{"formula": "LaCo3B4O12", "sg": "R32", "xc": "GGA-PBEsol", "formation energy from the elements [eV/atom]": -2.05}
{"formula": "Mg2ZnO3", "sg": "P-3m1, No. 164", "case": "-0.8% strain applied along the [0001] axis", "xc": "r²SCAN+D4", "lowest optical phonon frequency at Γ (imaginary shown as negative) [1/cm]": 147.7, "orientationally averaged electronic relative permittivity εr,∞": 3.442, "n_avg (long-wavelength limit, mean over directions)": 1.855, "birefringence (ne − no)": -0.023}